crystal  system  method  remark  NQCC C_Q for Ga-71 [MHz]
InGaZnO4 (amorphous, low density, 4.75 g/cm³)  Ga atom (bonded to 5 O at 1.85 to 2.03 Å), pristine, quenched model 5  HSE06 on r²SCAN geometries  such values missed their lab check; a learned potential made the glass  -12.9